With SevenNet-l3i5 (machine-learned potential), we obtain for the (101) surface of PaBr4 in I41/amd (11.8 Å film) (remark: doubtful: the cells may differ in a second way, such as a distortion that only some of them made, so their differences needn't come from the stated change) a surface energy γ of -0.07 J m⁻².

With r2SCAN meta-GGA, we obtain for trigonal Cd₄S₃Se in P3m1 a computed E_g of 1.20 eV.